optB88-vdW//rev-vdW-DF2 predicts that the reaction RhCl(PF3)2* → RhCl(PF3)* + PF3* on Rh(111) precovered with 11.4 Al per nm² (1.57 nm² cell) (remark: the same calculation in rev-vdW-DF2 missed its lab check on clean surfaces' barriers; the surface itself rearranges; the layer rearranges into a lower form than its reference; an adsorbed state may be short-lived; it may split as it lands; counts from the reactant's rearranged layer; the top may be too high, as its layer is in a higher form than the reactant's; the search may have missed a lower arrangement of the layer) has an Ea from the adsorbed reactant of 1.12 eV.

RPBE//rev-vdW-DF2 gives the reaction Ir(C2H4)2(acac)* → Ir(C2H4)2* + acac* on Ir(211) precovered with 7.7 CO per nm² (1.82 nm² cell, acac: acetylacetonate) (remark: the barrier may be too high, as the path starts above the reactants' lowest state; DFT didn't follow the whole path; the reactant is unbound in this method, so this means little) an Ea from the adsorbed reactant of 0.84 eV.

optB88-vdW//rev-vdW-DF2 predicts that the reaction N2H4* → 2 NH2* on Ru(0001) precovered with 1.3 dmpd per nm² (1.59 nm² cell, dmpd: 2,4-dimethylpentadienyl) (remark: the same calculation in rev-vdW-DF2 missed its lab check on clean surfaces' barriers) has an Ea from the adsorbed reactant of 0.23 eV and an activation barrier for the back reaction starting from separately adsorbed products of 1.95 eV.

r²SCAN+rVV10//rev-vdW-DF2 gives the reaction MoOF4* → MoF4* + O* on Mo(110) precovered with 10.7 O per nm² (1.12 nm² cell) (remark: the same calculation in rev-vdW-DF2 missed its lab check on clean surfaces' barriers; the layer rearranges into a higher form than its reference, and a lower one may exist; an adsorbed state may be short-lived; the layer has a lower arrangement that the search missed) an Ea from the adsorbed reactant of 0.87 eV.

rev-vdW-DF2 gives the reaction AlH3(N(CH3)3)* → AlH2(N(CH3)3)* + H* on Al-terminated RuAl(100) precovered with 1.9 chd per nm² (1.61 nm² cell, chd: 1,3-cyclohexadiene) (remark: this method missed its lab check on clean surfaces' barriers) an Ea from the adsorbed reactant of 0.75 eV and an ETS relative to the gas-phase reactant of -1.54 eV.